Calculated properties

Crystal, Space group, System, Functional, Remark, Result
CuPN2, "I-42d, tetragonal", "tellurium dopant on a phosphorus site (TeP), 1 out of 8", PBEsol, -, total magnetic moment per cell 0.910 Bohr magnetons; largest atomic spin magnetic moment 0.109 Bohr magnetons
SnGe2Se2Te, "P3m1, trigonal", -, PET-MAD-S 1.6 (machine-learned potential), -, compression modulus 28 GPa
Al5Ni2Pt2Ru, "P4mm, tetragonal", "neutral missing nickel atom (VNi) (14-fold site), calculated in a cell of 40 atoms", r2SCAN, -, density of states within about 0.4 eV of the Fermi energy 0.372 states/eV per atom
CdHgSe2, Cm, "(010) surface, 6.5 Å film", HSE06, -, surface energy per unit area 0.26 J m⁻²
InCoTi2, "P-1, triclinic", -, vdW-DF-C09, -, density of states within about 0.4 eV of the Fermi energy 0.874 states/eV per atom
Nb2Hf2CN3, "P2/m, monoclinic", "(110) surface, 13.3 Å thin film", HSE06, -, density of states within about 0.2 eV of the Fermi energy 0.268 states/eV per atom
FeVSb, "P6_3/mmc, hexagonal", "(11-20) surface, 8.7 Å thin film", PBEsol, doubtful, surface energy per unit area 1.17 J m⁻²
ZnCu6, "R-3, rhombohedral", "(10-11) surface, 12.7 Å thin film", r2SCAN, -, work function φ 4.33 eV
Bi3Sc5S, "P6_3/mcm, hexagonal", "tungsten dopant on a bismuth site (WBi), 8.33% W doping", r2SCAN, -, lattice parameter a 8.589 Å; c 6.315 Å; average bond length at the dopant site (13 nearest neighbors) 3.159 Å; volume change per atom -0.145 %
MoLi3O3F3, "R3, rhombohedral", -, HISS, -, computed largest spacing between adjacent energy levels near the Fermi level 6.352 eV; computed occupied-unoccupied gap 6.352 eV
Sn3Ge2S5Se5, P1, "Te substituting for S (site 2 of 5), 1 in 10", LDA, -, computed occupied-unoccupied gap 0.061 eV
Ir3MoO8, "R-3, rhombohedral", "chlorine dopant on an oxygen site (ClO) (next to 3 Ir), 1 out of 16", r2SCAN, -, energy of substitution 2.84 eV